First-principles data

| compound | space group | method | result |
|---|---|---|---|
| LaNiAl$_2$ | Cmcm | DFT-r2SCAN | La 5d PDOS per atom integrated over occupied states 2.3; occupied La 5d band center relative to the Fermi level -1.93 eV; La 4f PDOS per atom integrated over occupied states 0.2; occupied La 4f band center relative to the Fermi level -1.43 eV; Ni 3d PDOS per atom integrated over occupied states 8.9; occupied Ni 3d band center relative to the Fermi level -2.08 eV |
| BaAg$_2$SbSe$_4$ | I222 | r2SCAN+rVV10 | Sb 5p PDOS per atom integrated over occupied states 2.5; Se 4p PDOS per atom integrated over occupied states 4.8; occupied Se 4p band center relative to the Fermi level -3.21 eV |
| Ti$_8$In$_2$C$_3$N$_3$ | P$\bar{3}$m1 | DFT-r2SCAN | Ti 3d PDOS per atom integrated over occupied states 2.7; occupied Ti 3d band center relative to the Fermi level -2.99 eV; In 5s PDOS per atom integrated over occupied states 1.1; occupied In 5s band center relative to the Fermi level -5.76 eV; In 5p PDOS per atom integrated over occupied states 2.3; occupied In 5p band center relative to the Fermi level -3.13 eV |
| C13H10N2O | P21 | r2SCAN+rVV10 | C 2p PDOS per atom integrated over occupied states 2.8; normalized first moment of the occupied C 2p projected density of states about the VBM -5.21 eV; H 1s PDOS per atom integrated over occupied states 0.7; normalized first moment of the occupied H 1s projected density of states about the VBM -6.54 eV; O 2p PDOS per atom integrated over occupied states 4.7; normalized first moment of the occupied O 2p projected density of states about the VBM -5.36 eV |
| TaW$_2$Mo$_5$ | I4/mmm | DFT-r2SCAN | Ta 5d PDOS per atom integrated over occupied states 3.9; occupied Ta 5d band center relative to the Fermi level -2.69 eV; W 5d PDOS per atom integrated over occupied states 4.8; occupied W 5d band center relative to the Fermi level -2.90 eV; Mo 4d PDOS per atom integrated over occupied states 5.2; occupied Mo 4d band center relative to the Fermi level -2.79 eV |
| NiCrN$_2$ | I$\bar{4}$2d | DFT-r2SCAN | Ni 3d PDOS per atom integrated over occupied states 8.4; occupied Ni 3d band center relative to the Fermi level -2.65 eV; Cr 3d PDOS per atom integrated over occupied states 4.4; occupied Cr 3d band center relative to the Fermi level -3.37 eV; N 2p PDOS per atom integrated over occupied states 4.2; occupied N 2p band center relative to the Fermi level -4.97 eV |
| TbCoSi | Pnma | DFT-r2SCAN | Tb 5d PDOS per atom integrated over occupied states 2.4; occupied Tb 5d band center relative to the Fermi level -2.54 eV; Co 3d PDOS per atom integrated over occupied states 7.9; occupied Co 3d band center relative to the Fermi level -1.92 eV; Si 3p PDOS per atom integrated over occupied states 3.0; occupied Si 3p band center relative to the Fermi level -3.00 eV |
| YBi2RuO8 | Cmmm | DFT-r2SCAN | Y 4d PDOS per atom integrated over occupied states 1.1; occupied Y 4d band center relative to the Fermi level -3.99 eV; Bi 6s PDOS per atom integrated over occupied states 1.4; occupied Bi 6s band center relative to the Fermi level -9.24 eV; Bi 6p PDOS per atom integrated over occupied states 1.1; occupied Bi 6p band center relative to the Fermi level -5.23 eV |
| YMgO(BO$_3$) | Pnma | DFT-r2SCAN | Y 4d PDOS per atom integrated over occupied states 1.2; normalized first moment of the occupied Y 4d projected density of states about the VBM -2.42 eV; B 2p PDOS per atom integrated over occupied states 1.0; normalized first moment of the occupied B 2p projected density of states about the VBM -4.30 eV; O 2p PDOS per atom integrated over occupied states 5.1; normalized first moment of the occupied O 2p projected density of states about the VBM -2.29 eV |
| Cr$_2$Pd$_9$Au | P4/mmm | DFT-r2SCAN | Cr 3d PDOS per atom integrated over occupied states 4.8; occupied Cr 3d band center relative to the Fermi level -1.85 eV; Pd 4d PDOS per atom integrated over occupied states 9.3; occupied Pd 4d band center relative to the Fermi level -2.64 eV; Au 5d PDOS per atom integrated over occupied states 9.7; occupied Au 5d band center relative to the Fermi level -4.06 eV |
| Mn$_2$ScZrS$_6$ | R3 | DFT-r2SCAN | Mn 3d PDOS per atom integrated over occupied states 5.2; occupied Mn 3d band center relative to the Fermi level -3.38 eV; Sc 3d PDOS per atom integrated over occupied states 1.6; Zr 4d PDOS per atom integrated over occupied states 2.5; S 3p PDOS per atom integrated over occupied states 4.8; occupied S 3p band center relative to the Fermi level -3.09 eV |
| TbMnInBr$_6$ | P$\bar{3}$1c | r2SCAN+U+rVV10 | Br 4p PDOS per atom integrated over occupied states 5.4; normalized first moment of the occupied Br 4p projected density of states about the VBM -2.65 eV |
| La4As2TeSe | P2/m | r2SCAN+rVV10 | La 5d PDOS per atom integrated over occupied states 2.0; La 4f PDOS per atom integrated over occupied states 0.2; occupied La 4f band center relative to the Fermi level -2.27 eV; As 4s PDOS per atom integrated over occupied states 1.5; occupied As 4s band center relative to the Fermi level -10.57 eV; As 4p PDOS per atom integrated over occupied states 3.8 |
| SrCa4Zn2 | P21/m | DFT-r2SCAN | Zn 3d PDOS per atom integrated over occupied states 10; occupied Zn 3d band center relative to the Fermi level -7.15 eV |
| C9H13N5O6 | P-1 | r2SCAN+rVV10 | N 2p PDOS per atom integrated over occupied states 3.2; normalized first moment of the occupied N 2p projected density of states about the VBM -6.10 eV |
| Rb2MgZn3F12 | R-3m | DFT-r2SCAN | Rb 4p PDOS per atom integrated over occupied states 6.0; occupied Rb 4p band center relative to the Fermi level -7.84 eV; Zn 3d PDOS per atom integrated over occupied states 9.7; occupied Zn 3d band center relative to the Fermi level -4.23 eV; F 2p PDOS per atom integrated over occupied states 5.7; occupied F 2p band center relative to the Fermi level -2.27 eV |
| NiRh$_3$Ge$_4$ | Pm | DFT-r2SCAN | Ge 4p PDOS per atom integrated over occupied states 2.6; occupied Ge 4p band center relative to the Fermi level -3.75 eV |
| PbCuOsO$_5$ | C2/c | r2SCAN+U | Os 5d PDOS per atom integrated over occupied states 5.0; occupied Os 5d band center relative to the Fermi level -5.62 eV; O 2p PDOS per atom integrated over occupied states 4.9; occupied O 2p band center relative to the Fermi level -4.36 eV |
| Mn$_2$Ge | I4/mmm | DFT-r2SCAN | Mn 3d PDOS per atom integrated over occupied states 5.7; occupied Mn 3d band center relative to the Fermi level -2.72 eV; Ge 4s PDOS per atom integrated over occupied states 1.5; occupied Ge 4s band center relative to the Fermi level -9.26 eV; Ge 4p PDOS per atom integrated over occupied states 3.4; occupied Ge 4p band center relative to the Fermi level -3.48 eV |
| Sr2SnS3F2 | Pnma | DFT-r2SCAN | Sn 5s PDOS per atom integrated over occupied states 1.2; normalized first moment of the occupied Sn 5s projected density of states about the VBM -7.89 eV; Sn 5p PDOS per atom integrated over occupied states 1.8; normalized first moment of the occupied Sn 5p projected density of states about the VBM -4.64 eV; S 3p PDOS per atom integrated over occupied states 4.9; normalized first moment of the occupied S 3p projected density of states about the VBM -1.44 eV |
| Zr$_2$Cr$_4$Si$_5$ | Ibam | DFT-r2SCAN | Zr 4d PDOS per atom integrated over occupied states 3.3; occupied Zr 4d band center relative to the Fermi level -2.86 eV; Cr 3d PDOS per atom integrated over occupied states 5.3; occupied Cr 3d band center relative to the Fermi level -2.24 eV; Si 3p PDOS per atom integrated over occupied states 2.9; occupied Si 3p band center relative to the Fermi level -4.00 eV |
| FeRhIr$_2$ | P4/mmm | DFT-r2SCAN | Fe 3d PDOS per atom integrated over occupied states 6.5; occupied Fe 3d band center relative to the Fermi level -3.57 eV; Rh 4d PDOS per atom integrated over occupied states 8.1; occupied Rh 4d band center relative to the Fermi level -3.24 eV; Ir 5d PDOS per atom integrated over occupied states 7.9; occupied Ir 5d band center relative to the Fermi level -3.56 eV |
| Ni$_9$Ga$_2$Ge | P4/mmm | DFT-r2SCAN | Ni 3d PDOS per atom integrated over occupied states 8.8; occupied Ni 3d band center relative to the Fermi level -2.01 eV; Ga 4s PDOS per atom integrated over occupied states 1.3; occupied Ga 4s band center relative to the Fermi level -7.40 eV; Ga 4p PDOS per atom integrated over occupied states 2.5; occupied Ga 4p band center relative to the Fermi level -4.35 eV |
| GdTc$_3$O$_{12}$ | R3c | DFT-r2SCAN | O 2p PDOS per atom integrated over occupied states 4.6; normalized first moment of the occupied O 2p projected density of states about the VBM -1.60 eV |
| La$_5$AuZn$_4$ | P4/mmm | DFT-r2SCAN | La 5d PDOS per atom integrated over occupied states 2.6; occupied La 5d band center relative to the Fermi level -1.68 eV; La 4f PDOS per atom integrated over occupied states 0.2; occupied La 4f band center relative to the Fermi level -1.15 eV; Au 5d PDOS per atom integrated over occupied states 9.5; occupied Au 5d band center relative to the Fermi level -4.90 eV |
| LaTc4Ge2 | Cmmm | DFT-r2SCAN | La 5d PDOS per atom integrated over occupied states 2.2; occupied La 5d band center relative to the Fermi level -2.41 eV; La 4f PDOS per atom integrated over occupied states 0.2; occupied La 4f band center relative to the Fermi level -1.50 eV; Tc 4d PDOS per atom integrated over occupied states 6.0; occupied Tc 4d band center relative to the Fermi level -2.64 eV |
| La$_6$N$_3$SeS$_2$ | C2/m | DFT-r2SCAN | Se 4p PDOS per atom integrated over occupied states 4.4; occupied Se 4p band center relative to the Fermi level -3.91 eV; S 3p PDOS per atom integrated over occupied states 4.6; occupied S 3p band center relative to the Fermi level -4.14 eV |
| Ca$_6$Rh$_2$Au | Immm | DFT-r2SCAN | Rh 4d PDOS per atom integrated over occupied states 9.0; occupied Rh 4d band center relative to the Fermi level -1.88 eV; Au 5d PDOS per atom integrated over occupied states 9.8; occupied Au 5d band center relative to the Fermi level -4.45 eV |
| FrSr2Ta3O10 | P4/mmm | DFT-r2SCAN | Ta 5d PDOS per atom integrated over occupied states 2.4; normalized first moment of the occupied Ta 5d projected density of states about the VBM -3.46 eV; O 2p PDOS per atom integrated over occupied states 5.0; normalized first moment of the occupied O 2p projected density of states about the VBM -2.12 eV |
| In$_4$SnBi | Pmma | DFT-r2SCAN | In 5s PDOS per atom integrated over occupied states 1.3; occupied In 5s band center relative to the Fermi level -4.84 eV; In 5p PDOS per atom integrated over occupied states 1.7; occupied In 5p band center relative to the Fermi level -3.39 eV; Sn 5s PDOS per atom integrated over occupied states 1.5; occupied Sn 5s band center relative to the Fermi level -6.79 eV |
| NH$_4$MoO$_3$(IO$_3$) | Pna2$_1$ | r2SCAN+U | N 2p PDOS per atom integrated over occupied states 4.2; normalized first moment of the occupied N 2p projected density of states about the VBM -6.98 eV; H 1s PDOS per atom integrated over occupied states 0.4; normalized first moment of the occupied H 1s projected density of states about the VBM -7.00 eV; Mo 4d PDOS per atom integrated over occupied states 3.3; normalized first moment of the occupied Mo 4d projected density of states about the VBM -3.80 eV |
| Sr2DyCu2GaO7 | Ima2, orthorhombic | r2SCAN+U | Ga 4p PDOS per atom integrated over occupied states 0.8; normalized first moment of the occupied Ga 4p projected density of states about the VBM -3.27 eV; O 2p PDOS per atom integrated over occupied states 5.1; normalized first moment of the occupied O 2p projected density of states about the VBM -2.51 eV |